## Br1 Cl1 Th1 in P21/m, point defect Se_Br, 1 in 8
r2SCAN+D4+SOC results
substitutional energy: 0.56 eV

## intermetallic Sr2Au5Al5 in Pmmm, point defect In_Al (next to 3 Al and 5 Au), 1 in 10
r2SCAN meta-GGA results
substitutional energy: 0.33 eV

## intermetallic Sr2Pt4Zn3Ga in C222, point defect Cu_Pt (site 1 of 3), 1 in 12
r2SCAN meta-GGA results
substitutional energy: 1.43 eV

## intermetallic ScZr3Zn8 in P3m1, point defect Mg_Zr (next to 12 Zn and 4 Zr), 1 in 9
DFT-LDA results
remark: doubtful: it includes the strain energy of another functional's geometry
substitutional energy: 0.53 eV

## LiSrP in P-6m2, La substituting for Sr, 1 in 8
r2SCAN+rVV10 results
substitutional energy: -0.03 eV

## magnesium iron bismuth oxide (MgFeBi2O6) in R3, point defect Sc_Mg, 1 in 4
r2SCAN meta-GGA results
remark: doubtful: the cells may differ in a second way, such as a distortion that only some of them made, so their differences needn't come from the stated change
substitutional energy: -4.09 eV

## B2 NiAl in Pm-3m, point defect W_Al, 1 in 16
DFT (PBEsol) results
substitutional energy: 2.34 eV

## As1 S2 Sb2 in C2/m, point defect Sn_As, 1 in 6
MACE-MPA-0+D3(BJ) (machine-learned potential) results
substitutional energy: 0.11 eV

## B2 Ga1 In1 P4 in Amm2, point defect Pb_In, 1 in 4
r2SCAN meta-GGA results
substitutional energy: 2.11 eV

## indium gallium aluminum nitride (InGa5Al2N8) in C222, point defect O_N (next to 1 Al, 2 Ga and 1 In), 1 in 16
HSE06 hybrid DFT results
remark: doubtful: it includes the strain energy of another functional's geometry
substitutional energy: -0.75 eV

## titanium tantalum niobium carbide (TiTa2NbC4) in P4mm, point defect Zr_Ta (site 1 of 2), 1 in 8
SevenNet-l3i5 (machine-learned potential) results
substitutional energy: -0.32 eV

## KNaTl2O2 in Cm, Pb substituting for Tl (site 1 of 2), 1 in 12
DFT (PBEsol) results
substitutional energy: 0.25 eV